hydroxylated monoclinic HfO2(-111), with 2.3 terminal OH and 2.3 bridging OH per nm², surface O atom (bonded to Hf, and to C of the adsorbate; 0.6 Å above the adsorbate-free surface's top heavy atom) beside intact adsorbed Cr(CO)6, coverage 0.76 per nm² / r2SCAN ΔSCF on r2SCAN+rVV10 geometries (remark: its lab check passed, but had no case like this; a bond of the surface opens; less sure, as electrons probably drifted into a level that the hole pulls down) / binding energy Eb of the oxygen 1s level with respect to the vacuum level of the surface without adsorbates (calibrated to one measured line): 536.57 eV / O 1s binding energy shift relative to the substrate peak: 1.37 eV / core-hole screening contribution to the O 1s BE shift relative to the substrate signal: 0.56 eV
hydroxylated m-ZrO2(-111) slab with 4.5 bridge-bonded OH per nm² of surface, surface O atom (bonded to H and 2 Zr, and to Hf of the adsorbate; 0.2 Å below the adsorbate-free surface's top heavy atom) beside the adsorbed product of the step O-H* + O-HfCl3* → (O)2HfCl2* + HCl (earlier: HfCl4 binds at O-H and loses Cl as HCl), areal coverage of 0.75 per square nanometer / r2SCAN ΔSCF on r2SCAN+rVV10 geometries (remark: its lab check passed, but had no case like this; the product may have lower forms) / binding energy Eb of the oxygen 1s level with respect to the vacuum level of the surface without adsorbates (calibrated to one measured line): 536.12 eV / O 1s binding energy shift relative to the substrate peak: 1.46 eV / O 1s XPS shift due to initial-state effects, measured from the substrate's own peak: 0.48 eV / core-hole screening contribution to the O 1s BE shift relative to the substrate signal: 0.98 eV
α-cristobalite SiO2(101) with 4.9 single silanols per nm², surface O atom (bonded to Si, and to Sb of the adsorbate; 0.4 Å below the adsorbate-free surface's top heavy atom) beside the adsorbed product of the step O-H* + SbCl3 → O-SbCl2* + HCl, coverage 0.61 per nm² / HSE06 ΔSCF on r2SCAN+rVV10 geometries (remark: its lab check passed, but had no case like this; the product may have lower forms; less sure, as electrons probably drifted into a level that the hole pulls down) / binding energy Eb of the oxygen 1s level with respect to the vacuum level of the surface without adsorbates (calibrated to one measured line): 537.03 eV / O 1s binding energy shift relative to the substrate peak: -0.93 eV
hydroxylated α-Al2O3 (0001) facet with bridge-bonded OH at a surface concentration of 15.3/nm², surface O atom (bonded to 2 Al, and to W of the adsorbate; 0.1 Å above the adsorbate-free surface's top heavy atom) beside the adsorbed product of the step O-H* + O-WCl4* → (O)2WCl3* + HCl (earlier: WCl5 binds at O-H and loses Cl as HCl), areal coverage of 0.73 per square nanometer / HSE06 ΔSCF on r2SCAN+rVV10 geometries (remark: its lab check passed, but had no case like this; the product may have lower forms; less sure, as electrons probably drifted into a level that the hole pulls down) / binding energy Eb of the oxygen 1s level with respect to the vacuum level of the surface without adsorbates (calibrated to one measured line): 534.95 eV / O 1s binding energy shift relative to the substrate peak: 0.79 eV